DFT results

* amorphous InGaZnO₄, O atom (bonded to 3 In; 2.80 Å from the defect) at an O vacancy (charge +2; the missing O was bonded to 3 In and 1 Ga; nearest metals Ga at 2.2 Å, In at 2.2 Å, In at 2.3 Å, In at 2.6 Å and Ga at 3.4 Å): LAK on r²SCAN geometries (remark: such values missed their lab check; a learned potential made the glass) ¹⁷O quadrupolar coupling constant C_Q 4.42 MHz